Computed values

Task: estimate the rev-vdW-DF2 result for Ru(CH2CHCHCH)(PhEt) adsorbed on Ru(10-15) (PhEt: ethylbenzene).
Answer: shortest Ru(adsorbate)–Ru(surface) bond length 2.49 Å, minimum bond length from adsorbed-species carbon to surface ruthenium 2.10 Å, largest C-C bond length inside the adsorbate 1.53 Å, longest Ru–C bond in the adsorbed species 2.17 Å and C–H bond distance in the adsorbate 1.14 Å